Simulation summary

At the HSE06+D3(BJ) level, ZnCdN4F4 (C2/m) shows an excess enthalpy over a mechanical mixture of C2/m ZnN2F2 and C2/m CdN2F2 of 7.742 meV/atom.